compound; symmetry; theory; result
monoclinic AmSn(PO4)2; C2/m; r2SCAN; "first-neighbor distance r(P–O) 1.51 angstrom; first-neighbor distance r(Sn–O) 2.01 angstrom; first-neighbor distance r(Am–O) 2.60 angstrom"
Cs4KPu3Cl12; Im-3m; r2SCAN+rVV10; "first-neighbor distance r(Pu–Cl) 2.71 angstrom; first-neighbor distance r(K–Cl) 2.89 angstrom; first-neighbor distance r(Cs–Cl) 3.96 angstrom"
trigonal Ca2LuSe3; P-3m1; r2SCAN; "first-neighbor distance r(Lu–Se) 2.84 angstrom; first-neighbor distance r(Ca–Se) 2.92 angstrom"
Sc2Ta3C4; C2/m; r2SCAN; "first-neighbor distance r(Ta–C) 2.13 angstrom; first-neighbor distance r(Sc–C) 2.24 angstrom"
monoclinic Tl2AgNp3S8; Cm; r2SCAN+rVV10; "first-neighbor distance r(Ag–S) 2.60 angstrom; first-neighbor distance r(Np–S) 2.63 angstrom; first-neighbor distance r(Tl–S) 2.97 angstrom"
monoclinic Zr2Pd2Ga3; C2/m; r2SCAN; "first-neighbor distance r(Pd–Ga) 2.53 angstrom; distance between nearest gallium atoms 2.56 angstrom; first-neighbor distance r(Zr–Ga) 2.79 angstrom"
hexagonal Ba2PdAgSb2; P-6m2; r2SCAN+rVV10; "first-neighbor distance r(Ag–Sb) 2.71 angstrom; first-neighbor distance r(Pd–Sb) 2.71 angstrom; first-neighbor distance r(Ba–Sb) 3.58 angstrom"
orthorhombic AgZnAl6; Amm2; r2SCAN; "first-neighbor distance r(Zn–Al) 2.76 angstrom; distance between nearest aluminum atoms 2.79 angstrom; first-neighbor distance r(Ag–Al) 2.80 angstrom"
tetragonal CaCu2Si2; I4/mmm; r2SCAN; "distance between nearest silicon atoms 2.37 angstrom; first-neighbor distance r(Cu–Si) 2.39 angstrom; first-neighbor distance r(Ca–Si) 3.10 angstrom"
Ba5Zn6; Cmmm; r2SCAN; "distance between nearest zinc atoms 2.52 angstrom; first-neighbor distance r(Ba–Zn) 3.41 angstrom"
rhombohedral Sn2TeAt2; R-3m; r2SCAN+rVV10; "first-neighbor distance r(Sn–Te) 3.17 angstrom; first-neighbor distance r(Sn–At) 3.26 angstrom"
orthorhombic RaGdAgSe3; Cmcm; r2SCAN+rVV10; "first-neighbor distance r(Ag–Se) 2.62 angstrom; first-neighbor distance r(Gd–Se) 2.90 angstrom; first-neighbor distance r(Ra–Se) 3.31 angstrom"